DFT-r2SCAN predicts that the (110) surface plane of C1 Ca4 O1 Pb2 Tm2 (space group P4/mmm) has a surface energy of 1.13 J/m².
DFT-r2SCAN gives Mo1 Ti2 Zn1 (space group Fm-3m) a density of 6.89 g/cm³, an energy above competing phases of 38 meV/atom, a cohesive energy of 4.28 eV/atom and a states at Fermi level of 1.00 per eV per atom.
DFT-HSE06 gives Ba1 Ni1 O3 (space group P6_3cm) (temperature: 300) a lattice thermal conductivity along c at 300 K by the Boltzmann equation in HSE06 of 37.56 W/(m K).
DFT-r2SCAN predicts that the (10-14) surface plane of B6 O12 Te1 (space group R-3) has an ionization potential of 7.43 eV.
DD-r²SCANH with spin-orbit coupling gives Al1 F6 Y1 (space group R-3) a calculated band gap of 13.90 eV.
r²SCAN+rVV10 predicts that O8 S2 Te1 (space group C2/c) has a highest vibration at Γ, without the longitudinal shift of 1317 cm⁻¹, a strongest Raman line between 120 and 400 cm⁻¹ of 278 cm⁻¹, a scattering efficiency of the strongest Raman line between 120 and 400 cm⁻¹ of 248.4 10⁻⁹ per cm and steradian, a share of the strongest Raman line between 120 and 400 cm⁻¹ in the spectrum's area of 15 % and a scattering efficiency of all the Raman lines between 120 and 400 cm⁻¹, longitudinal ones aside of 594.3 10⁻⁹ per cm and steradian.
r²SCAN+rVV10 gives KAu3SnSi2Te6 (space group R3) a formation energy of -0.18 eV per atom.
DFT-HSE06 predicts that Hf1 O6 Pt2 (space group P-31m) has a calculated least direct gap of 3.41 eV.
r²SCAN with independent particles and HSE06's gap, at long wavelengths predicts that ZnSb2O4 (space group P42/mbc) has a long-wave birefringence by independent particles of 0.057 and a long-wave refractive index by independent particles of 2.08.
DFT-r2SCAN predicts that HfW24O50 (space group P3) has a volume of 10.9 Å³ per atom.
r²SCAN+rVV10 predicts that C1 Hf3 In1 (space group Pm-3m) has a volume of 18.1 Å³ per atom.
DFT-r2SCAN predicts that B1 In2 La6 (space group Fm-3m) has a volume of 31.4 Å³ per atom.
DFT-r2SCAN gives the (110) surface plane of Ag1 Dy1 Mg1 Pd1 (space group F-43m) a surface energy of 1.03 J/m².
r²SCAN+D4 gives Cl2 Li1 N1 Y2 (space group P-3m1) a density of 4.27 g/cm³, an energy above competing phases of 73 meV/atom and a states at Fermi level of 0.18 per eV per atom.
r²SCAN+rVV10 predicts that Bi1 Mg1 Pt1 (space group F-43m) has a formation energy of -0.57 eV per atom.
DFT-HSE06 gives Na4ZnO3 (space group Cc) a calculated band gap of 2.79 eV.
DFT-HSE06 predicts that S6 Ti1 Zr1 (space group Pm) has a calculated least direct gap of 1.49 eV.
the Boltzmann equation for a metal (r²SCAN, scaled by Ziman's formula, with PBEsol's spin-orbit correction) predicts that Co2 Cu1 Te4 (space group Fd-3m) (spin-orbit: if heavy) has a phonon-limited resistivity at 77 K by Ziman's formula in r2SCAN, with any correction for spin-orbit coupling of 8.44 μΩ cm.
DFT-HSE06 gives Ge1 Si3 (space group R-3m) a lattice thermal conductivity in its best direction at 300 K by the Boltzmann equation in HSE06 of 75.63 W/(m K).
DFT-r2SCAN gives Ga1 Lu1 O7 Sb1 Y1 (space group P4_122) a density of 7.23 g/cm³, an energy above competing phases of -4 meV/atom and a cohesive energy of 5.88 eV/atom.
r²SCAN+rVV10 predicts that S1 Se5 Zr2 (space group Pm) has a density of 5.40 g/cm³, an energy above competing phases of 8 meV/atom and a cohesive energy of 4.85 eV/atom.
DFT-r2SCAN gives the (201) surface plane of Ga1 Li1 Mg1 (space group Pnma) a surface energy of 0.68 J/m².
DFT-r2SCAN predicts that Be3 Si1 V2 (space group P6_3/mmc) has a resistivity at 300 K of 14.8 μΩ cm.
DFT-PBEsol predicts that Hf3 O8 Ti1 (space group P-43m) has a volume of 10.6 Å³ per atom.
DFT-r2SCAN predicts that the (121) surface of HfTiO4 (space group Pca21) has a surface energy of 1.19 J/m².
DFT-r2SCAN gives Ca3 Cd1 O4 (space group I4/mmm) a static dielectric constant of 14.9.
DFT-PBEsol predicts that H5 Li2 Pd2 (space group P4/mmm) has a bulk modulus of 95 GPa.
r²SCAN+rVV10 gives Be4 S10 Si3 (space group C222) a calculated band gap of 3.06 eV.
DFT-r2SCAN predicts that As1 Mg1 N1 Th1 (space group R-3m) has a density of 7.06 g/cm³, an energy above competing phases of -64 meV/atom and a cohesive energy of 5.31 eV/atom.
r²SCAN+rVV10 predicts that BaCa3Se4 (space group R-3m) has a density of 4.23 g/cm³, an energy above competing phases of 32 meV/atom and a cohesive energy of 4.78 eV/atom.
DFT-r2SCAN predicts that the (114) surface of Ta2W3Si10 (space group I4/mmm) has a surface energy of 2.55 J/m².
HSE06+D3 gives Ag2SnTeSe2 (space group Cmc21) a net magnetic moment of 0.00 μB per atom.